First-principles data

## slab model of the tetragonal ZrO2 (101) surface (P42/nmc, free-standing, 6 cation layers), clean film indexed on a 3.6 × 3.6 × 5.2 Å cell, 1 Sn_Zr per 45 Å² surface supercell, dopants just beneath the outermost cation layer
PBEsol on r2SCAN+rVV10 geometries results
remark: not checked against measurements
solution energy (taking up rutile SnO2 and giving off monoclinic ZrO2): 0.315 eV per Sn
ΔE_vac(doped) − ΔE_vac(undoped) with ΔE_vac taken as dopant-side face minus far face: 0.01 eV

## C2/m β-Ga2O3 as a free-standing (100) film of 6 cation layers, indexed on a 12.2 × 3.0 × 5.8 Å cell, 2×1 cell, bare, doped with 1 Sn for Ga and 1 N for O per 35 Å² cell, dopants in the outermost cation layer
r2SCAN+rVV10 results
remark: not checked against measurements
solution energy (taking up rutile SnO2 and NH3 and giving off β-Ga2O3 and H2O): 2.011 eV per Sn
ΔE_vac(doped) − ΔE_vac(undoped) with ΔE_vac taken as dopant-side face minus far face: 0.10 eV